Simulation summary

| Crystal | Functional | Result |
|---|---|---|
| TiHCpCl2 adsorbed on Al-terminated Al3Ti(110) | rev-vdW-DF2 | d(Ti–Cl) in the adsorbate 2.56 Å; d(Ti–H) in the adsorbate 1.88 Å |
| Ti(N(CH3)2)2(NH3)Cl adsorbed on N/Ti-terminated TiN(100) | rev-vdW-DF2 | d(Ti–Cl) in the adsorbate 2.40 Å |